DFT results

- a free-standing (110) film of 6 cation layers cut from tetragonal (P42/nmc) Hf0.5Zr0.5O2, indexed on a 3.6 × 3.6 × 5.2 Å cell, Hf and Zr in alternate planes, with 2 × (O replaced by NH) on each face per 26 Å² cell: r²SCAN+rVV10 (remark: not checked against measurements; it may have no barrier to the lower form; only metastable) surface stress f along the 5.06 Å cell axis (f > 0 for tension) -0.91 N/m, transverse surface stress (90° to the 5.06 Å cell axis, tensile > 0) 0.84 N/m, magnitude of the surface shear stress along the 5.06 Å cell edge 0.02 N/m
- unsupported 6-cation-layer (001) slab cleaved from ferroelectric o-ZrO$_2$ (Pca21), polar axis [001], (1×2) surface cell of 53 Å² with 2 × (OH⁻ adsorbed on the P+ surface, H⁺ on the P− surface): r²SCAN+rVV10 (remark: not checked against measurements) surface stress f along the 5.06 Å cell axis (f > 0 for tension) 1.48 N/m, transverse surface stress (90° to the 5.06 Å cell axis, tensile > 0) 1.09 N/m, magnitude of the surface shear stress along the 5.06 Å cell edge 0.68 N/m